bixbyite O3Y2, complex formed by Zr incorporated on the Y sublattice and H in an interstitial position, charge 0, on the Y site with 6 O at 2.28 Å, atom: Y with 6 O at 2.23 to 2.43 Å and 1 H at 2.28 Å, 2.3 Å from the defect / HSE06 ΔSCF on r²SCAN geometries (remark: such values missed their lab check, which had only other elements) / Y 3d core-level shift relative to the same site in the perfect crystal: 0.03 eV / ΔEB(Y 3d) relative to the perfect-crystal Y site average: 0.01 eV
monoclinic HfO2 (P21/c), Ta on Hf's site next to Y on Hf's site, charge 0, atom: Y with 7 O at 2.16 to 2.33 Å, part of the defect / PBEsol ΔSCF on r²SCAN geometries (remark: such values missed their lab check, which had only other elements) / Y 3d XPS chemical shift vs. Y on the Hf site (q = -1): 0.29 eV
2H-AlN, complex formed by O incorporated on the N sublattice and Y incorporated on the Al sublattice, charge -1, atom: Y with 4 N at 2.17 to 2.88 Å and 1 O at 2.18 Å, part of the defect / r²SCAN ΔSCF (remark: such values missed their lab check, which had only other elements) / Y 3d XPS chemical shift vs. Y on the Al site (q = 0): -1.11 eV / initial-state component of the Y 3d XPS chemical shift, referenced to yttrium substituting for aluminum in the 0 charge state: -0.68 eV / core-hole screening contribution to the Y 3d binding-energy shift with respect to substitutional Y_Al with charge 0: -0.43 eV